MgNi7 (space group Fm-3m, #225), ε_biax = +1% in the (001) plane; EAM (force field); volume 12.7 Å³ per atom
Ba6MoO12W (space group R-3, #148), ε_biax = +2% in the (10-10) plane; PBEsol; volume 18.3 Å³ per atom